First-principles data

| Formula | Case | Functional | Remark | log10 of the relative uptake rate, Si3N4 vs. SiO2, at 150 °C | log10 of the relative uptake rate, Si3N4 vs. SiO2, at 250 °C |
|---|---|---|---|---|---|
| amorphous Si3N4 with 4.3 NH2 and 4.3 NH per nm² versus amorphous SiO2 with 4.1 OH per nm² | initial uptake of HfCl4 after the inhibitor (dimethylamino)trimethylsilane (100 Pa; a full layer wherever it stays), precursor at 10 Pa | transition-state theory on ωB97M-V//r²SCAN+rVV10 (no better than guessing on published processes) | r2SCAN+rVV10 missed its lab check on sticking probabilities; first steps on ideal surfaces, not a film's selectivity; one patch of a glass that a learned potential made; the slab has a lower form; this approach missed its lab check on selectivity; uptake on Si3N4 may be too high; uptake on SiO2 may be too high | 11.2 | 10.0 |